First-principles data

* SrGa2Se2Te2 (Cccm): HSE06 hybrid DFT calculated largest gap near E<sub>F</sub> 1.755 eV, calculated energy of the lowest unoccupied state relative to the highest occupied state 1.755 eV
* Sc2Ir2O7 (Fd-3m), Cr substituting for Ir, 1 in 8: HSE06 hybrid DFT (remark: doubtful: the cells may be in different spin or electronic states, so their differences needn't come from the stated change) substitution energy E<sub>sub</sub> -6.09 eV
* rhombohedral Al<sub>5</sub>Ga<sub>2</sub>As<sub>2</sub>Sb<sub>5</sub> (R3m), neutral antisite gallium on the antimony sublattice (GaSb) (site 5 of 5), 42-atom simulation cell, with respect to the elemental phases: DFT (PBEsol) (remark: doubtful: it relaxed to a cell whose proportions differ from the given one's by over 8%) E<sub>form</sub> 1.38 eV
* triclinic Sn<sub>3</sub>AsTe<sub>2</sub> (P-1), phosphorus incorporated on the tellurium sublattice (PTe), site fraction 1/12: HSE06 hybrid DFT (remark: doubtful: it includes the strain energy of another functional's geometry) substitution energy E<sub>sub</sub> 0.96 eV